DFT results

## cubic Ni3Zn in Pm-3m, no. 221, using the Ni3Al cell parameters
r2SCAN+rVV10 results
near-Fermi-level density of states (DOS, window half-width ≈ 0.2 eV): 0.679 states/eV per atom
⟨vF⟩: 3.399 10⁵ m/s
spin polarization near the Fermi level: -58.51 %
largest atomic spin magnetic moment: 0.503 μB

## orthorhombic TiRu2PtAl2 in Cmmm, no. 65
PET-OMAD-S (machine-learned potential) results
formation energy: -0.9 eV/atom

## hexagonal Mn3Ge in P63/mmc, -2.25% uniaxial strain along [0001]
PBEsol+SOC results
near-Fermi-level density of states (DOS, window half-width ≈ 0.2 eV): 1.173 states/eV per atom
largest atomic spin magnetic moment: 2.869 μB
maximum magnitude of the site-projected orbital moment: 0.007 μB
measured: unstrained Mn3Ge (D0_19, P63/mmc): ordered moment = 2.4 μB (for Mn, 77 K, composition Mn3.4Ge)

## cubic Fr2YInI6 in Fm-3m, no. 225
PET-MAD-S 1.6 (machine-learned potential) results
formation energy: -1.6 eV/atom

## α-Sr2VO4, (100)-plane biaxial strain: +0.8%
AM05 results
total magnetic moment per atom: 0.1 μB/atom

## monoclinic SrCaY2Au4Zn4 in C2/m, no. 12, (001)-plane biaxial strain: +1.2%
MACE-MPA-0 (machine-learned potential) results
wavenumber of the lowest-lying optical phonon at the Brillouin zone centre (negative if imaginary): 39.95 cm-1

## orthorhombic Ga3AlAs2Bi2 in Cmm2, no. 35
PBEsol results
near-Fermi-level density of states (DOS, window half-width ≈ 0.2 eV): 0.046 states/eV per atom
VRH shear modulus G: 28.46 GPa
VRH Young's modulus: 72.38 GPa
Poisson's ratio (Voigt–Reuss–Hill average): 0.272
polycrystalline longitudinal sound velocity: 3.831 km/s
polycrystalline shear wave velocity: 2.145 km/s

## CaCo2Si2 in I4/mmm, +2.4% biaxial strain in the (001) plane
LDA results
near-Fermi-level density of states (DOS, window half-width ≈ 0.2 eV): 0.596 states/eV per atom
elastic strain energy: 14.02 meV atom⁻¹
mean in-plane stress (negative in compression): 5.938 GPa

## tetragonal BaAuZnGa2 in I-4m2, no. 119
HSE06 results
remark: without LO-TO splitting
highest optical phonon frequency at Γ: 164 cm-1

## tetragonal Ta3Cu2 in I4/mmm, no. 139
mBEEF results
computed bandgap: 0.0 eV

## monoclinic Cd2MgSTe2 in Cm, no. 8
r2SCAN results
mean distance between the Mg site and its first-shell neighbors: 2.438 angstrom

## rhombohedral cesium niobate in R3m, no. 160
HSE06+BSE results
ground-state direct-exciton binding energy: 1.462 eV
lowest optically allowed excitonic transition energy: 3.990 eV
RI at 589 nm (incl. excitons): 2.137